DFT results

Ni₄Ti₂Hf₂Si₃Ge (space group Cm) was studied in mBEEF (remark: doubtful: it includes the strain energy of another functional's geometry), where its HfTiNi₂Si₂–HfTiNi₂Ge₂ mixing energy (R3m endmembers as reference) equals 2.210 meV per atom.